With r2SCAN, we obtain for a neutral Cu vacancy (12-fold site) in AgCu5P (space group P4/mmm) (28-atom cell, from the pure elements) a defect formation enthalpy ΔHf of 0.90 eV.
Calculations on the (110) surface of HfCu2 (space group I4/mmm) (9.2 Å film) with r2SCAN yield a mean nearest-neighbour distance of 2.621 Å, a vertical distance between the film's topmost and bottommost nuclei of 7.024 Å and a minimum interatomic distance of 2.589 Å.
With r2SCAN+rVV10, we obtain for monoclinic ordered SnSe0.75S0.25 (space group Cm, monoclinic) a volume per atom of 26.4 Å3/atom.
With LDA, we obtain for Pb substituting for Sb in NiSnSb (space group R-3m) (1 in 8) (remark: doubtful: it includes the strain energy of another functional's geometry) an energy of substitution of 0.33 eV.
With PBEsol, we obtain for substitutional Ru on the Fe site in rhombohedral FeCo3Ni (space group R3m, rhombohedral) (sublattice concentration 1/7) a cell length a of 2.461 Å, a unit-cell parameter c of 30.30 Å, a ⟨d⟩ from the doped site to its 12 NNs of 2.496 Å and a ΔV_atom/V_atom of 0.475 %.
Calculations on the rhombohedral Y4CuZn2Ga (11-20) surface (space group R-3m, rhombohedral) (4.9 Å thin film) with PBEsol yield a calculated Eg of 0.00 eV.
Calculations on WIrRh (space group P21/m) with mBEEF yield a calculated Eg of 0.00 eV.
With PBEsol, we obtain for a neutral Cs vacancy in double perovskite Cs2NaBiF6 (30-atom cell, μi = μi(pure element)) a defect formation enthalpy ΔHf of 4.87 eV.